Simulation summary

When an intermetallic Y8FeGa2(100) slab (C2/m) (8.5 Å thick) is calculated with WC, the density of electronic states g(E) within roughly 0.2 eV on either side of the Fermi level is 0.882 states/eV per atom.

We ran r2SCAN on an intermetallic SrNi4Ga2(101) slab (I4/mcm) (13.1 Å thick) and found that its density of electronic states g(E) within roughly 0.2 eV on either side of the Fermi level is 0.739 states/eV per atom.

We ran r2SCAN on intermetallic RhPt3 (P4/mmm) and found that its density of electronic states g(E) within roughly 0.2 eV on either side of the Fermi level is 1.758 states/eV per atom and its ⟨vF⟩ is 3.395 10⁵ m/s.

When an intermetallic Ba3Ca(11-20) slab (P-6m2) (8.4 Å thick) is calculated with LDA (remark: doubtful: a label or description may not fit the structure that was computed), the density of electronic states g(E) within roughly 0.2 eV on either side of the Fermi level is 1.631 states/eV per atom.